The etch step (*Si)2(*SiH)GeF + HF(g) → (*Si)2GeF2 + *SiH2 (HF breaking the Ge-Si dimer bond) on Si0.5Ge0.5(100)-(2×1) with its dimer atoms each bearing one H (at a site where one Ge atom starts bonded to F at 1.76, Si at 2.40, Si at 2.41, Si at 2.45 Å, 1.22 nm² cell) was studied in transition-state theory on HSE06-D3(BJ)//r2SCAN+rVV10 (remark: r2SCAN+rVV10 missed its lab check on barriers; one random arrangement of the alloy), where its log10 of the rate of crossing the barrier in s⁻¹ (from the gas at 1 Torr, per free site, 25 °C) equals -16.8, its log10 of the rate of crossing the barrier in s⁻¹ (from the gas at 1 Torr, per free site, 250 °C) equals -8.2, its log10 of the rate of crossing the barrier in s⁻¹ (from the gas at 1 Torr, per free site, 600 °C) equals -3.6, its log10 of the rate constant of crossing the barrier in s⁻¹ (from the adsorbed state, 25 °C) equals -13.2, its log10 of the rate constant of crossing the barrier in s⁻¹ (from the adsorbed state, 250 °C) equals -2.1 and its log10 of the rate constant of crossing the barrier in s⁻¹ (from the adsorbed state, 600 °C) equals 3.8.

Within transition-state theory on rev-vdW-DF2//r2SCAN+rVV10, the etch step (*Ge)2(*GeCl)GeCl + NH3(g) → (*Ge)2(*GeCl)Ge(NH2) + HCl(g) (NH3 replacing Cl) on (2×1) Ge(100) with one chlorine atom chemisorbed on each atom of the surface dimers (1.28 nm² cell) (remark: r2SCAN+rVV10 missed its lab check on barriers; the products lie above the transition state; the saddle may be that of another motion) is found to have a log10 of the rate of crossing the barrier in s⁻¹ (from the gas at 1 Torr, per free site, 25 °C) of -5.1, a log10 of the rate of crossing the barrier in s⁻¹ (from the gas at 1 Torr, per free site, 250 °C) of -2.2, a log10 of the rate of crossing the barrier in s⁻¹ (from the gas at 1 Torr, per free site, 600 °C) of -0.5, a log10 of the rate constant of crossing the barrier in s⁻¹ (from the adsorbed state, 25 °C) of -0.9, a log10 of the rate constant of crossing the barrier in s⁻¹ (from the adsorbed state, 250 °C) of 4.7 and a log10 of the rate constant of crossing the barrier in s⁻¹ (from the adsorbed state, 600 °C) of 7.7.